Compound & Symmetry & Case & Theory & Result & observed \\
\hline
LiNbSO & #25 & uniaxial strain ε = -1.6% along [100] & PBE & lattice constant a 3.161 Å; lattice constant b 3.722 Å; lattice constant c 5.179 Å; density 4.030 g/cm³; mean distance to the nearest neighbour 2.076 Å; shortest distance from S to its first shell of neighbours 2.389 Å & - \\
rock-salt niobium monocarbide & #225 & - & PBE & lattice constant a 4.483 Å; density 7.736 g/cm³; mean distance to the nearest neighbour 2.241 Å; shortest distance from Nb to its first shell of neighbours 2.241 Å; longest distance from Nb to its first shell of neighbours 2.241 Å & a = 4.47 Å (face centered cubic), density 7.85 g/cm³ (NaCl type, X-ray density) \\
Si$_7$C & #215 & -1.6% (111) biaxial strain & PBEsol & lattice constant a 5.121 Å; density 2.580 g/cm³; mean distance to the nearest neighbour 2.101 Å; shortest distance from Si to its first shell of neighbours 1.978 Å; longest distance from Si to its first shell of neighbours 2.322 Å; strain normal to the (111) plane 0.799 % & - \\
yttrium niobate (YNbO$_4$) & #115 & - & r2SCAN & lattice constant a 3.570 Å; lattice constant c 5.396 Å; density 5.937 g/cm³; mean distance to the nearest neighbour 2.092 Å & YNbO4 (C2/c): density 5.52 g/cm³ \\